DFT-r2SCAN run on Mg2V3O8 (P63mc) finished: maximum local spin moment = 0.838 μB
DFT-HSE06 run on RbNiBiF6 (P3) finished: maximum local spin moment = 1.794 μB